Calculated properties

At the r2SCAN+U level, MnVF6 (R-3) shows a D_calc of 3.46 g/cm^3 and a decomposition energy ΔEd (compound minus competing phases) of -35 meV per atom.
According to r2SCAN+rVV10, Na3AuS2 (R-3c) has a D_calc of 4.02 g/cm^3, a decomposition energy ΔEd (compound minus competing phases) of -22 meV per atom and an E_coh of 3.26 eV per atom.